{"formula": "β-ZrF4 (100) surface", "case": "ligand transfer F* + Hacac → acac* + HF, which hands acac to a top Zr atom (originally bonded to 6 F), 1.54 nm² cell", "xc": "r²SCAN+rVV10", "O-Zr distance at the transition state (a bond that the reaction forms) [Å]": 2.17, "H-F distance at the transition state (a bond that the reaction forms) [Å]": 1.25, "H-O distance at the transition state (a bond that the reaction breaks) [Å]": 1.12, "F-Zr distance at the transition state (a bond that the reaction breaks) [Å]": 2.14, "lower bound on the transition state's imaginary frequency [cm-1]": 587}